DFT results

1. the reaction MoO2Cl2* → MoOCl2* + O* on Mo(110) precovered with 6.2 O per nm², 1.12 nm² cell: harmonic transition-state theory on optB88-vdW//rev-vdW-DF2 (remark: the same calculation in rev-vdW-DF2 missed its lab check on clean surfaces' barriers; the layer rearranges into a higher form than its reference, and a lower one may exist; an adsorbed state may be short-lived; it may split as it lands) log10 of the forward rate constant in s⁻¹ at 200 °C 6.0, log10 of the forward rate constant in s⁻¹ at 300 °C 7.3, log10 of the forward rate constant in s⁻¹ at 400 °C 8.2
2. dissociation of adsorbed CH₃C(O)₂CHC(CH)O into adsorbed CH₃C(O)₂CC(CH)O and H on Ru(101̄5): harmonic transition-state theory on RPBE//rev-vdW-DF2 log10 of the forward rate constant in s⁻¹ at 200 °C 7.0, log10 of the forward rate constant in s⁻¹ at 300 °C 8.1, log10 of the forward rate constant in s⁻¹ at 400 °C 8.9, log10 k_b (s⁻¹ per site, unit coverages) at 300 °C 5.6
3. the reaction RhF* + H* → Rh* + HF* on Rh(111): harmonic transition-state theory on rev-vdW-DF2 (remark: this method missed its lab check on barriers; the saddle is only one stage's, and another may be higher; DFT didn't follow the whole path) log10 of the forward rate constant in s⁻¹ at 200 °C, per site at unit coverages 2.5, log10 of the forward rate constant in s⁻¹ at 300 °C, per site at unit coverages 4.3, log10 of the forward rate constant in s⁻¹ at 400 °C, per site at unit coverages 5.6, log10 k_b (s⁻¹ per site, unit coverages) at 300 °C 10.7
4. the reaction Ir(C2H4)* → Ir* + C2H4* on Ir(111): harmonic transition-state theory on optB88-vdW//rev-vdW-DF2 (remark: the same calculation in rev-vdW-DF2 missed its lab check on barriers) log10 of the forward rate constant in s⁻¹ at 200 °C 0.3, log10 of the forward rate constant in s⁻¹ at 300 °C 2.3, log10 of the forward rate constant in s⁻¹ at 400 °C 3.7, log10 k_b (s⁻¹ per site, unit coverages) at 300 °C 8.9
5. Ti(C₂H₅)F₃* decomposition to TiF₃* + C₂H₅* on an Al-terminated γ-TiAl(110) slab: harmonic transition-state theory on r²SCAN+rVV10//rev-vdW-DF2 (remark: the same calculation in rev-vdW-DF2 missed its lab check on barriers; the slab's lower magnetic state isn't used) log10 of the forward rate constant in s⁻¹ at 200 °C 1.9, log10 of the forward rate constant in s⁻¹ at 300 °C 4.0, log10 of the forward rate constant in s⁻¹ at 400 °C 5.5
6. surface reaction Mo(NH)F₆(ads) → Mo(HF)NF₅(ads) on Mo/N-terminated β-Mo₂N(001): harmonic transition-state theory on r²SCAN+rVV10//rev-vdW-DF2 (remark: the same calculation in rev-vdW-DF2 missed its lab check on barriers; may include the slab's own magnetism; a reactant or product has no intact minimum; further bonds break past the saddle) log10 of the forward rate constant in s⁻¹ at 200 °C 3.2, log10 of the forward rate constant in s⁻¹ at 300 °C 4.9, log10 of the forward rate constant in s⁻¹ at 400 °C 6.1
7. reaction TiCpCl3* + SiH3* → TiCpCl2* + SiH3Cl* on Si-terminated C54-TiSi2(111): harmonic transition-state theory on optB88-vdW//rev-vdW-DF2 (remark: the same calculation in rev-vdW-DF2 missed its lab check on barriers; only an estimate, as no saddle converged) log10 of the forward rate constant in s⁻¹ at 200 °C, per site at unit coverages 6.2, log10 of the forward rate constant in s⁻¹ at 300 °C, per site at unit coverages 7.2, log10 of the forward rate constant in s⁻¹ at 400 °C, per site at unit coverages 7.8
8. the reaction SiBr2Cl2* → SiBrCl2* + Br* on Si-terminated hexagonal MoSi2(10-11): harmonic transition-state theory on RPBE//rev-vdW-DF2 (remark: the surface itself rearranges; the reactant is unbound in this method, so this means little) log10 of the forward rate constant in s⁻¹ at 200 °C 2.8, log10 of the forward rate constant in s⁻¹ at 300 °C 4.5, log10 of the forward rate constant in s⁻¹ at 400 °C 5.8
9. reaction SiHN(CH₃)₂* → N(CH₃)₂* + SiH* on Ru/Si-terminated CsCl-type RuSi(110): harmonic transition-state theory on r²SCAN+rVV10//rev-vdW-DF2 (remark: the same calculation in rev-vdW-DF2 missed its lab check on barriers) log10 of the forward rate constant in s⁻¹ at 200 °C 1.8, log10 of the forward rate constant in s⁻¹ at 300 °C 3.9, log10 of the forward rate constant in s⁻¹ at 400 °C 5.3, log10 k_b (s⁻¹ per site, unit coverages) at 300 °C 11.3